- amorphous Al$_2$O$_3$ surface with OH at an areal density of 7.2 nm⁻², C atom (bonded to H, C and N; one of 2 alike) of intact adsorbed 1,3-dimethylimidazol-2-ylidene, adsorbed at a surface density of 0.90 × 10¹⁴ per cm²: r2SCAN+rVV10 (remark: one small patch, and a learned potential made the glass; the surface is metastable, as it has a lower form) d(C–H) 1.08 Å, internuclear distance of the carbon-carbon bond 1.35 Å, d(C–N) 1.37 Å, height h above the top non-H atom of the adsorbate-free slab 2.5 Å
- O-precovered Ru(0001) (0.25 ML, hcp sites, 2×2), C atom (in C14H17Ru; bonded to 2 H and 2 C; one of 2 alike) of the adsorbed product of the step Ru(EtCp)2 → C14H17Ru* + H* (Ru(EtCp)2 dissociates at a C-H bond of an ethyl's CH3), adsorbed at a surface density of 0.99 × 10¹⁴ per cm²: r2SCAN+rVV10 (remark: the product may have lower forms) d(C–H) 1.10 Å, d$_{min}$(C–C) 1.50 Å, longest C–C bond length 1.52 Å, height h above the top non-H atom of the adsorbate-free slab 2.7 Å
- hydroxylated monoclinic HfO2(-111), with 2.3 terminal OH and 2.3 bridging OH per nm², C atom (bonded to 2 H, O and C; one of 4 alike) of intact adsorbed Si(OEt)4, coverage 0.76 per nm²: r2SCAN+rVV10 d(C–H) 1.10 Å, d(C–O) 1.41 Å, internuclear distance of the carbon-carbon bond 1.52 Å, height h above the top non-H atom of the adsorbate-free slab 3.5 Å
- a-SiO$_2$ (4.1 Si-CH$_3$/nm²), surface C atom (bonded to 3 H, and to F of the adsorbate; 2.0 Å below the adsorbate-free surface's top heavy atom) beside reacted ClF3 (split into ClF (with no bond to the surface), CH3F (with CH3 from the slab, with no bond to the surface) and F (on Si)), adsorbed at a surface density of 0.69 × 10¹⁴ per cm²: r2SCAN+rVV10 (remark: one small patch, and a learned potential made the glass; other products may be lower) d(C–H) 1.09 Å, C–F(ads) bond length 1.39 Å
- bare Ge(100) p(2×2) surface with tilted dimers, C atom (bonded to 3 H and C; one of 2 alike) of intact adsorbed acetylacetone (enol), adsorbed at a surface density of 0.78 × 10¹⁴ per cm²: r2SCAN+rVV10 d(C–H) 1.09 Å, internuclear distance of the carbon-carbon bond 1.49 Å, height h above the top non-H atom of the adsorbate-free slab 2.8 Å
- bare Co(0001), C atom (in CH3O2S; bonded to 3 H and S) of reacted MeSO3H (split into CH3O2S (on Co) and OH (on Co)), coverage 1.19 per nm²: r2SCAN+rVV10 (remark: other products may be lower) d(C–H) 1.09 Å, d(C–S) 1.79 Å, height h above the top non-H atom of the adsorbate-free slab 3.5 Å
- hydroxylated anatase TiO$_2$(001) at a terminal OH coverage of 4.7 nm⁻², C atom (in C9H21O6Ti; bonded to 3 H and C; one of 6 alike) of the adsorbed product of the step O-Ti(OiPr)3* + O3 → O-Ti(OiPr)2(OCMe2-OOOH)* (earlier: Ti(OiPr)4 binds at O-H and loses OiPr as iPrOH), adsorbed at a surface density of 0.78 × 10¹⁴ per cm²: r2SCAN+rVV10 (remark: the real surface's full reconstruction is left out; the product may have lower forms) d(C–H) 1.09 Å, internuclear distance of the carbon-carbon bond 1.52 Å, height h above the top non-H atom of the adsorbate-free slab 4.4 Å
- adsorbate-free Mo (110) facet, C atom (in C4H4S; bonded to H and 2 C, and to Mo of the surface; C-C 1.43 to 1.44 Å, C-surface Mo 2.25 Å) of reacted thiophene (rearranged), adsorbed at a surface density of 0.89 × 10¹⁴ per cm²: r2SCAN+rVV10 (remark: other products may be lower) d(C–H) 1.09 Å, height h above the top non-H atom of the adsorbate-free slab 2.3 Å
- adsorbate-free Ir (111) facet, C atom (bonded to H and 2 C, and to 2 Ir of the surface) of intact adsorbed RuCp2, adsorbed at a surface density of 0.98 × 10¹⁴ per cm²: r2SCAN+rVV10 (remark: partly dissociated, with a bond stretched by over 18%; at best metastable, as a reacted form is lower) d(C–H) 1.15 Å, d$_{min}$(C–C) 1.48 Å, longest C–C bond length 1.51 Å, shortest adsorbate–surface C–Ir distance 2.21 Å, longest C–Ir bond length to the surface 2.38 Å, height h above the top non-H atom of the adsorbate-free slab 1.9 Å
- bare C54-TiSi2(001), C atom (bonded to 2 H, C and Al; one of 2 alike) of intact adsorbed AlEt3, coverage 0.64 per nm²: r2SCAN+rVV10 (remark: the thin slab distorts; the surface is metastable, as it has a lower form) d(C–H) 1.10 Å, internuclear distance of the carbon-carbon bond 1.54 Å, d(C–Al) 2.00 Å, height h above the top non-H atom of the adsorbate-free slab 3.2 Å
- bare, unpassivated (110) NiAl, C atom (bonded to 3 H and C) of intact adsorbed acetic acid, adsorbed at a surface density of 1.08 × 10¹⁴ per cm²: r2SCAN+rVV10 (remark: at best metastable, as a reacted form is lower) d(C–H) 1.09 Å, internuclear distance of the carbon-carbon bond 1.49 Å, height h above the top non-H atom of the adsorbate-free slab 4.5 Å
- gaseous (2,4-dimethylpentadienyl)(ethylcyclopentadienyl)ruthenium (Ru(EtCp)(dmpd)), C atom (bonded to 3 H and C; C-C 1.50 Å; one of 2 alike), isolated molecular species: r2SCAN+rVV10 d(C–H) 1.09 Å